crystal & symmetry & theory & vibrational contribution to the free energy at 50 K [meV per atom] & vibrational contribution to the free energy at 100 K [meV per atom] & vibrational contribution to the free energy at 200 K [meV per atom] & vibrational contribution to the free energy at 298 K [meV per atom] & vibrational contribution to the free energy at 600 K [meV per atom] & vibrational contribution to the free energy at 1000 K [meV per atom] \\
\hline
MgCd4O5 & I-4 & r2SCAN & 52 & 49 & 34 & 11 & -97 & -299 \\